Computed values

| Formula | Space group | System | Method | Result |
|---|---|---|---|---|
| intermetallic CaIrSn | No. 129 | at p = 4.5 GPa | DFT-PBEsol | D(E) averaged from about 0.2 eV below to about 0.2 eV above EF 0.470 states/eV per atom |
| CaFe₂Si₂ (calcium iron silicide) | No. 139 | +2% uniaxial strain parallel to [100] | SCAN+rVV10 | D(E) averaged from about 0.2 eV below to about 0.2 eV above EF 0.413 states/eV per atom; spin polarisation in the vicinity of the Fermi level 49.51 %; maximum spin magnetic moment on a single atom 2.166 Bohr magnetons; strain-induced change in total energy 2.817 meV per atom; applied uniaxial stress (σ > 0 for tension) 1.554 GPa |
| Hf₃Se₅Te | No. 156 | - | HSE06+D3(BJ) | D(E) averaged from about 0.2 eV below to about 0.2 eV above EF 0.078 states/eV per atom |
| Nb2Co | I4/mcm | - | DFT-PBEsol | D(E) averaged from about 0.2 eV below to about 0.2 eV above EF 0.890 states/eV per atom |